[PBEsol] AlInNSb (#156), Sb_Al (q = 0) defect, 36-atom supercell, elemental reference states (remark: doubtful): formation energy = 2.03 eV
[PBE] MoWO6 (#103), V_O (q = 0) defect (next to 1 W), 32 atoms per supercell (remark: doubtful: the moment doesn't fit the electron count, so bands are partly filled on this k-mesh): net spin moment of the cell = 1.003 μB, largest spin moment on one atom = 0.094 μB